Si(110) with a monolayer of H (one on each outermost Si atom), etch step (*Si)(*SiH)2SiH + H2O(g) → (*Si)(*SiH)SiH(OH) + *SiH2 (H2O breaking the Si-Si chain bond), lateral cell size: 1.25 nm² by transition-state theory on RPBE//r2SCAN+rVV10 (remark: r2SCAN+rVV10 missed its lab check on barriers) → log10 of the forward rate per vacant site (s⁻¹) from the gas at a reactant partial pressure of 1 Torr and 25 °C -33.2, log10 of the forward rate per vacant site (s⁻¹) from the gas at a reactant partial pressure of 1 Torr and 250 °C -17.9, log10 of the forward rate per vacant site (s⁻¹) from the gas at a reactant partial pressure of 1 Torr and 600 °C -9.7
otherwise H-covered Si(001)-2×1, reaction Si3H8(g) → SiH(SiH3)2* + H* (dissociative adsorption) at the two atoms of one dimer (bare Ge and bare Ge), 2.36 nm² cell by transition-state theory on RPBE//r2SCAN+rVV10 (remark: r2SCAN+rVV10 missed its lab check on barriers) → log10 of the rate in s⁻¹ per unoccupied site for gas-phase reactant at 1 Torr crossing the barrier at 400 °C -4.6, log10 of the rate in s⁻¹ per unoccupied site for gas-phase reactant at 1 Torr crossing the barrier at 600 °C -3.3, log10 of the rate in s⁻¹ per unoccupied site for gas-phase reactant at 1 Torr crossing the barrier at 800 °C -2.5, log10 of the rate in s⁻¹ per unoccupied site for gas-phase reactant at 1 Torr crossing the barrier at 1000 °C -1.9
amorphous SiO2 surface with an OH density of 4.1 nm⁻², etch step (*O)3SiF + HF(g) → (*O)2SiF2 + *OH (HF breaking the Si-O back bond, with a neighbouring group of the surface as the proton's relay), Si site with initial d(Si–F) = 1.59 Å and d(Si–O) = 1.60, 1.63, 1.63 Å, 1.45 nm² supercell by transition-state theory on RPBE//r2SCAN+rVV10 (remark: r2SCAN+rVV10 missed its lab check on barriers; one patch of a glass that a learned potential made; one site of one small amorphous model; the reference surface relaxed to a lower form; the surface is metastable, as it has a lower form) → base-10 logarithm of the forward rate per unoccupied site in s⁻¹, from the gas at 1 Torr, 25 °C -26.1, base-10 logarithm of the forward rate per unoccupied site in s⁻¹, from the gas at 1 Torr, 250 °C -14.2, base-10 logarithm of the forward rate per unoccupied site in s⁻¹, from the gas at 1 Torr, 600 °C -7.8, base-10 logarithm of the forward rate constant in s⁻¹ at 25 °C, with the adsorbed state as the initial state -19.7, base-10 logarithm of the forward rate constant in s⁻¹ at 250 °C, with the adsorbed state as the initial state -6.0
otherwise H-passivated 4H-SiC(0001) surface with bilayer-high steps, reaction C2H2(g) → C2H2* (addition to dangling bonds; one C atom bonds to each site) at two neighbouring atoms of a step's edge (bare C and bare C), 2.62 nm² simulation cell by transition-state theory on RPBE//r2SCAN+rVV10 (remark: r2SCAN+rVV10 missed its lab check on barriers; a spin crossing wasn't calculated) → log10 of the rate in s⁻¹ per unoccupied site for gas-phase reactant at 1 Torr crossing the barrier at 1100 °C 1.0, log10 of the rate in s⁻¹ per unoccupied site for gas-phase reactant at 1 Torr crossing the barrier at 1350 °C 1.5, log10 of the rate in s⁻¹ per unoccupied site for gas-phase reactant at 1 Torr crossing the barrier at 1600 °C 1.8
Si0.75Ge0.25(001)-2×1 with Cl surface coverage, in-plane lattice constant fixed to that of Si (ε = −1.0%), reaction H(g) + Cl* → HCl(g) (abstraction by a radical) at a surface Si atom, 2.36 nm² simulation cell by transition-state theory on rev-vdW-DF2//r2SCAN+rVV10 (remark: r2SCAN+rVV10 missed its lab check on barriers; one random arrangement of the alloy) → log10 of the rate in s⁻¹ per unoccupied site for gas-phase reactant at 1 Torr crossing the barrier at 400 °C 5.4, log10 of the rate in s⁻¹ per unoccupied site for gas-phase reactant at 1 Torr crossing the barrier at 600 °C 5.5
a-Si3N4 surface model with 4.3 NH2 sites and 4.3 NH sites per nm², etch step (*N)2(*NH)Si(NH2) + HF(g) → (*N)2(*NH)SiF + NH3(g) (HF replacing NH2, with a neighbouring group of the surface as the proton's relay), initial d(Si-N) = 1.71, 1.71, 1.81, 1.85 Å at the reacting Si, 1.71 Å bond broken, cell area 1.16 nm² by transition-state theory on RPBE//r2SCAN+rVV10 (remark: r2SCAN+rVV10 missed its lab check on barriers; its edge-sharing tetrahedra may be unusually reactive; one patch of a glass that a learned potential made; one site of one small amorphous model; other bonds change too; the surface is metastable, as it has a lower form) → log10 of the forward rate per vacant site (s⁻¹) from the gas at a reactant partial pressure of 1 Torr and 25 °C -11.2, log10 of the forward rate per vacant site (s⁻¹) from the gas at a reactant partial pressure of 1 Torr and 250 °C -5.8, log10 of the forward rate per vacant site (s⁻¹) from the gas at a reactant partial pressure of 1 Torr and 600 °C -2.9
otherwise H-covered Ge(001)-2×1, reaction SiH3CH3(g) → SiH3* + CH3* (dissociative adsorption) at the two atoms of one dimer (bare Ge and bare Ge), 2.56 nm² cell by transition-state theory on r2SCAN+rVV10 (remark: this method missed its lab check on barriers) → log10 of the rate in s⁻¹ per unoccupied site for gas-phase reactant at 1 Torr crossing the barrier at 300 °C -7.8, log10 of the rate in s⁻¹ per unoccupied site for gas-phase reactant at 1 Torr crossing the barrier at 400 °C -6.4, log10 of the rate in s⁻¹ per unoccupied site for gas-phase reactant at 1 Torr crossing the barrier at 500 °C -5.3, base-10 logarithm of the rate constant (s⁻¹) at 300 °C, with the adsorbed state as the initial state -1.1, base-10 logarithm of the rate constant (s⁻¹) at 400 °C, with the adsorbed state as the initial state 0.8, base-10 logarithm of the rate constant (s⁻¹) at 500 °C, with the adsorbed state as the initial state 2.3